First-principles data

[DFT-PBE] cubic Cl6Cs2Hf [Fm-3m, cubic], point defect V_{Hf}⁰, cell size N_atoms = 36: net spin moment of the cell = 4 μB, largest spin moment on one atom = 0.796 μB
[DFT-PBEsol] AgAlS2 [P3m1], P substituting for S (6-fold site), 25% P: lattice constant a = 3.466 Å, lattice constant c = 6.850 Å, mean distance from the doped site to its 6 nearest neighbours = 2.563 Å, change in volume per atom = -0.553 %
[PBE0@PBE] orthorhombic CN4Si2(100) surface [Aea2, orthorhombic], d_slab = 11.1 Å: calculated band gap = 5.87 eV
[HSE06@PBE] InSbSTe2 [R3m], sheet, 1 layer (remark: doubtful): electron affinity = 4.69 eV
[hybrid DFT (HSE06)] Bi2Sb2SeTe5, sheet: calculated widest gap near the Fermi level = 1.113 eV, calculated gap between filled and empty levels = 1.113 eV
[AM05] AlIn3P4 [P-43m], Ge substituting for Al, 1 in 4 (remark: doubtful: it includes the strain energy of another functional's geometry): substitution energy = 1.82 eV
[DFT-PBEsol] h-Al2Ti: formation energy = -0.44 eV per atom
[DFT-PBEsol] orthorhombic AsGa2InP2 [Imm2, orthorhombic]: calculated band gap = 0.67 eV
[DFT (LDA)] monoclinic K6O7Si2 [P21/c, monoclinic], point defect V_{K}⁰ (site 2 of 3), cell size N_atoms = 30: net spin moment of the cell = 0.997 μB, largest spin moment on one atom = 0.088 μB
[DFT-PBE] trigonal In2NP [P3m1, trigonal]: density of states within about 0.4 eV of the Fermi level = 0.114 states/eV per atom
[DFT-PBE] Co5Fe2, (100) film, ~8 Å thick ({310} of the parent cubic lattice), outermost Fe replaced by Ti (remark: doubtful): work function = 3.98 eV
[DFT (r2SCAN)] C49 HfSi2(001) surface [Cmcm, orthorhombic], d_slab = 7.3 Å (remark: doubtful: it includes the strain energy of another functional's geometry): surface energy = 1.58 J/m²